| compound | symmetry | system | functional | remark | result |
|---|---|---|---|---|---|
| scandium sesquisulfide | R-3c | (11-20) biaxial strain, ε∥ = +1.6%, ε⊥ = 0 | GGA-PBEsol | without LO-TO splitting | highest Γ-point phonon frequency 328 1/cm |
| FeGaSi | F-43m | same cell size and shape as FeGaGe | LDA (VWN) | - | average DOS within approximately ±0.2 eV of the Fermi level 0.842 states/eV per atom; average Fermi velocity 4.152 10⁵ m/s; maximum local spin moment 0.000 μB |
| Mg4InGaBi2N8 | Pm | - | mBEEF | - | directional harmonic mean hole mass ⟨1/mh*⟩⁻¹ 0.439 m_0 |
| LuSbI6 | C2 | - | optB88-vdW | without LO-TO splitting | highest Γ-point phonon frequency 159 1/cm |
| Sc2InAlN4 | Pm | +1% biaxial strain in the (010) plane | r²SCAN | - | cell length a 5.296 Å; b-axis lattice constant 3.404 Å; lattice constant c 6.076 Å; mass per unit volume 4.362 g/cm^3; mean nearest-neighbour distance 2.008 Å; minimum distance from In to its nearest neighbors 2.167 Å |
| Zn4Al | C2/m | - | PET-MAD-S 1.6 (machine-learned potential) | - | lowest optical phonon frequency at Γ (imaginary shown as negative) 110.2 1/cm |
| Mg2Hf3ZrIn6 | I4mm | - | GGA-PBEsol | - | heat of formation -0.2 eV/atom |
| antimony(III) phosphate | Cmcm | - | MACE-MPA-0 (machine-learned potential) | - | heat of formation -2.0 eV/atom |